{"compound": "zinc tungsten oxide", "space_group": "P21/c", "system": "(0 0 1) face, 7.7 Å thick film", "method": "HISS", "CBM depth below vacuum [eV]": 4.63}
{"compound": "Ag2AlF5", "system": "(010)-oriented film, ~14 Å thick, indexed on the ordered crystal's axes, outermost F replaced by Cl", "method": "hybrid DFT (HSE06)", "CBM depth below vacuum [eV]": 5.57}
{"compound": "Cs3TaO4", "space_group": "I-42m", "system": "(1 0 0) face, 9.2 Å thick film", "method": "DFT-PBEsol", "CBM depth below vacuum [eV]": 1.94}
{"compound": "SrSeO4", "space_group": "Cmcm", "system": "(100) surface, 11.2 Å film", "method": "r²SCAN+D3(BJ)-ATM", "CBM depth below vacuum [eV]": 3.14}